Calculated properties

At the PET-OMat-S (machine-learned potential) level, Pd3AuSn6 (R-3m) shows a C44 of 22.99 GPa, a Poisson's ratio (Voigt–Reuss–Hill average) of 0.401, a speed of sound (longitudinal, polycrystalline) of 3.339 km/s, a transverse acoustic velocity vT in polycrystalline form of 1.358 km/s and a Debye temperature derived from elastic moduli of 161.1 K.
At the SevenNet-0 (machine-learned potential) level, FO4Rb3Se (No. 140) shows a C44 of 16.33 GPa, a Poisson's ratio (Voigt–Reuss–Hill average) of 0.272, a speed of sound (longitudinal, polycrystalline) of 3.272 km/s, a transverse acoustic velocity vT in polycrystalline form of 1.833 km/s and a Debye temperature derived from elastic moduli of 222.2 K.
At the PET-OMat-S (machine-learned potential) level, Pt4NiCu5 (P4/mmm) shows a C44 of 86.89 GPa, a Poisson's ratio (Voigt–Reuss–Hill average) of 0.360, a speed of sound (longitudinal, polycrystalline) of 4.222 km/s, a transverse acoustic velocity vT in polycrystalline form of 1.974 km/s and a Debye temperature derived from elastic moduli of 279.1 K.
According to PET-OMat-S (machine-learned potential), Ba2BiH (No. 129) has a C44 of 13.45 GPa, a Poisson's ratio (Voigt–Reuss–Hill average) of 0.228, a speed of sound (longitudinal, polycrystalline) of 2.962 km/s, a transverse acoustic velocity vT in polycrystalline form of 1.759 km/s and a Debye temperature derived from elastic moduli of 178.8 K.
At the PET-OMAD-S (machine-learned potential) level, Mo4W5 (P-3m1) shows a C44 of 113.0 GPa, a Poisson's ratio (Voigt–Reuss–Hill average) of 0.329, a speed of sound (longitudinal, polycrystalline) of 5.240 km/s, a transverse acoustic velocity vT in polycrystalline form of 2.646 km/s and a Debye temperature derived from elastic moduli of 353.9 K.
According to PET-OMat-S (machine-learned potential), W6Ru7 (R-3m) has a C44 of 47.54 GPa, a Poisson's ratio (Voigt–Reuss–Hill average) of 0.403, a speed of sound (longitudinal, polycrystalline) of 4.862 km/s, a transverse acoustic velocity vT in polycrystalline form of 1.964 km/s and a Debye temperature derived from elastic moduli of 267.6 K.
At the PET-OMAD-S (machine-learned potential) level, As3HgZn4 (No. 166) shows a C44 of 13.02 GPa, a Poisson's ratio (Voigt–Reuss–Hill average) of 0.365, a speed of sound (longitudinal, polycrystalline) of 3.265 km/s, a transverse acoustic velocity vT in polycrystalline form of 1.507 km/s and a Debye temperature derived from elastic moduli of 187.3 K.
According to PET-OMat-S (machine-learned potential), Sc2Co4SnGe (P4/nmm) has a C44 of 82.68 GPa, a Poisson's ratio (Voigt–Reuss–Hill average) of 0.278, a speed of sound (longitudinal, polycrystalline) of 5.606 km/s, a transverse acoustic velocity vT in polycrystalline form of 3.108 km/s and a Debye temperature derived from elastic moduli of 426.6 K.
According to PET-OMat-S (machine-learned potential), MnNb2 (No. 139) has a C44 of 58.52 GPa, a Poisson's ratio (Voigt–Reuss–Hill average) of 0.348, a speed of sound (longitudinal, polycrystalline) of 5.632 km/s, a transverse acoustic velocity vT in polycrystalline form of 2.722 km/s and a Debye temperature derived from elastic moduli of 362.4 K.
According to MACE-MPA-0 (machine-learned potential), Ru3Ta8Zn (No. 123) (constrained to the Zr8Ru3Zn lattice) has a C44 of 31.48 GPa, a Poisson's ratio (Voigt–Reuss–Hill average) of 0.141, a speed of sound (longitudinal, polycrystalline) of 1.808 km/s, a transverse acoustic velocity vT in polycrystalline form of 1.169 km/s and a Debye temperature derived from elastic moduli of 141.8 K.
According to MACE-MPA-0 (machine-learned potential), ZrNi5Ag2 (I4/mmm) has a C44 of 74.59 GPa, a Poisson's ratio (Voigt–Reuss–Hill average) of 0.322, a speed of sound (longitudinal, polycrystalline) of 5.024 km/s, a transverse acoustic velocity vT in polycrystalline form of 2.574 km/s and a Debye temperature derived from elastic moduli of 358.1 K.
At the MACE-MPA-0 (machine-learned potential) level, RuTi3Zn2 (No. 123) shows a C44 of 82.11 GPa, a Poisson's ratio (Voigt–Reuss–Hill average) of 0.295, a speed of sound (longitudinal, polycrystalline) of 5.667 km/s, a transverse acoustic velocity vT in polycrystalline form of 3.058 km/s and a Debye temperature derived from elastic moduli of 410.3 K.
According to SevenNet-0 (machine-learned potential), As2BeCs4 (No. 166) has a C44 of 4.70 GPa, a Poisson's ratio (Voigt–Reuss–Hill average) of 0.312, a speed of sound (longitudinal, polycrystalline) of 2.392 km/s, a transverse acoustic velocity vT in polycrystalline form of 1.250 km/s and a Debye temperature derived from elastic moduli of 118.1 K.
According to PET-OMat-S (machine-learned potential), Y2Au4In3 (P-3m1) has a C44 of 13.59 GPa, a Poisson's ratio (Voigt–Reuss–Hill average) of 0.391, a speed of sound (longitudinal, polycrystalline) of 2.982 km/s, a transverse acoustic velocity vT in polycrystalline form of 1.261 km/s and a Debye temperature derived from elastic moduli of 151.1 K.
According to PET-MAD-S 1.6 (machine-learned potential), Lu3O4At (P4/mmm) has a C44 of 18.98 GPa, a Poisson's ratio (Voigt–Reuss–Hill average) of 0.244, a speed of sound (longitudinal, polycrystalline) of 3.595 km/s, a transverse acoustic velocity vT in polycrystalline form of 2.090 km/s and a Debye temperature derived from elastic moduli of 267.1 K.
According to SevenNet-l3i5 (machine-learned potential), BaYZn2Ga2 (P-3m1) has a C44 of 11.38 GPa, a Poisson's ratio (Voigt–Reuss–Hill average) of 0.336, a speed of sound (longitudinal, polycrystalline) of 3.431 km/s, a transverse acoustic velocity vT in polycrystalline form of 1.706 km/s and a Debye temperature derived from elastic moduli of 195.8 K.